First-principles data

When a (100) slab of cubic ReTcO₆ [Fm3̄m, no. 225] is calculated with r2SCAN, the adsorption energy of whole H2 in r2SCAN is -0.17 eV. We ran r2SCAN on the (100) surface of Rb2MgSnO4 [I-4] and found that its adsorption energy of whole H2 in r2SCAN is -0.12 eV. When the (100) surface of Ba7Nb2O12 [P2/c] is calculated with r2SCAN, the adsorption energy of whole H2 in r2SCAN is -0.12 eV. When a (0001) slab of hexagonal Ni₅Ge₂Bi [P6₃/mmc, no. 194] is calculated with r2SCAN, the adsorption energy of whole H2 in r2SCAN is -0.64 eV. When a (110) slab of tetragonal BaTi₆O₁₂ [I4/m, no. 87] is calculated with r2SCAN, the adsorption energy of whole H2 in r2SCAN is -0.09 eV. When a (100) slab of monoclinic Co₄GeP₃ [P2₁/m, no. 11] is calculated with r2SCAN, the adsorption energy of whole H2 in r2SCAN is -0.43 eV. When a (001) slab of orthorhombic Tb₃Pd₃Ga₈ [Immm, no. 71] is calculated with r2SCAN, the adsorption energy of whole H2 in r2SCAN is -0.20 eV. When a (001) slab of monoclinic Sr₄WO₇ [P2₁, no. 4] is calculated with r2SCAN, the adsorption energy of whole H2 in r2SCAN is -0.12 eV. When a (110) slab of cubic InWO₃ [Pm3̄m, no. 221] is calculated with r2SCAN, the adsorption energy of whole H2 in r2SCAN is -0.11 eV. When a (101̄19) slab of rhombohedral Th₉In₂As₈ [R3̄m, no. 166] is calculated with r2SCAN, the adsorption energy of whole H2 in r2SCAN is -0.21 eV. When a (111) slab of cubic PbLa₂S₄ [Fd3̄m, no. 227] is calculated with r2SCAN, the adsorption energy of whole H2 in r2SCAN is -0.14 eV. We ran r2SCAN on the (20-1) surface of Mo3Ga3Si2As [C2] and found that its adsorption energy of whole H2 in r2SCAN is -0.66 eV.